| compound | system | theory | remark | ¹⁷O quadrupolar coupling constant C_Q [MHz] |
|---|---|---|---|---|
| low-density amorphous InGaZnO₄ (5.24 g/cm³) | O atom (bonded to 2 In and 1 Ga at 1.79 to 2.12 Å), sample 3, generated by quenching, no defect introduced | r²SCAN with semicore states | such values missed their lab check; a learned potential made the glass | 5.07 |